{"formula": "Sr2Zr2Se3Te3", "sg": "Amm2", "xc": "rev-vdW-DF2", "formation energy from the elements [eV per atom]": -1.3}
{"formula": "La3Fe2Ga7", "sg": "Cmmm", "xc": "PBE", "net magnetic moment μ [μ_B/atom]": 0.0}
{"formula": "epsilon-ditungsten carbide", "case": "(10-10) in-plane biaxial strain of +1.2%", "xc": "PBEsol", "mean atomic volume [Å³/atom]": 13}
{"formula": "TiZr2Pb3O9", "sg": "Cm, No. 8", "case": "+2.25% uniaxial strain parallel to [001]", "xc": "PBE", "E_strained − E_unstrained [meV atom⁻¹]": 2.701, "axial stress under uniaxial loading (tensile positive) [GPa]": 2.676}